Calculated properties

Formula & Space group & Case & Functional & Remark & Substitutional energy [eV] \\
\hline
cubic perovskite SrGeO$_{3}$ & - & Ta substituting for Sr, 1 in every 8 substituted & GGA-PBEsol & - & 3.34 \\
CaAg$_{2}$GaS$_{4}$ & I-42m & O substituting for S, 1 in every 16 substituted & r2SCAN+D3(BJ) & doubtful: it includes the strain energy of another functional's geometry & -0.96 \\
Co$_{6}$PtNi$_{2}$Al$_{3}$ & P-1 & Pd substituting for Ni, 1 in every 4 substituted & DFT-LDA & doubtful: it includes the strain energy of another functional's geometry & 0.08 \\
Co & Fm-3m & W substitutional, 1 in every 27 substituted & MS0 & doubtful: it includes the strain energy of another functional's geometry & 0.44 \\
ZrS$_{3}$ & P2$_{1}$/m & Co substituting for S (site 1 of 3), 1 in every 24 substituted & rVV10 & - & 1.78 \\
SrMg$_{2}$Cu$_{2}$Sn$_{2}$ & R-3m & In substituting for Mg, 1 in every 8 substituted & r2SCAN+D3(BJ) & - & 0.64 \\
Cu2BiInSe4 & I-42m & Cd substituting for Bi, 1 in 4 & HSE & - & -0.88 \\
Sc$_{2}$Si$_{3}$ & Fdd2 & Zr substituting for Sc, 1 in every 12 substituted & TM & doubtful: it includes the strain energy of another functional's geometry & -0.24 \\